{"compound": "H-terminated Si(110) (apart from the reaction site)", "system": "gain peak (mostly the antisymmetric C-H stretch of CH3 bonded to Si) in the infrared difference spectrum (after less before, reacting groups only, field normal to the surface, 20 cm-1 line width) of the step SiH3CH3(g) → SiH2CH3* + H* (at two bonded surface atoms (bare Si and bare Si)), cell area 1.3 nm²", "method": "r2SCAN+rVV10", "remark": "not checked against measurements; this method's intensities are noisy on Si and Ge, and weak ones by twofold or more; the product may have lower forms", "integrated absorption intensity A gained per cell, as for one IR line of equal height [km/mol]": 2.8}
{"compound": "α-cristobalite SiO2(101) with 4.9 single silanols per nm²", "system": "gain peak (mostly the O-H stretch of hydrogen-bonded OH bonded to Si; the higher in wavenumber of 2 such) in the infrared difference spectrum (after less before, reacting groups only, field normal to the surface, 20 cm-1 line width) of the step O-H* + Mo(NtBu)2(NMe2)2 → O-Mo(NtBu)2(NMe2)* + HNMe2, 1.6 nm² cell", "method": "r2SCAN+rVV10", "remark": "not checked against measurements; the product may have lower forms", "integrated absorption intensity A gained per cell, as for one IR line of equal height [km/mol]": 18}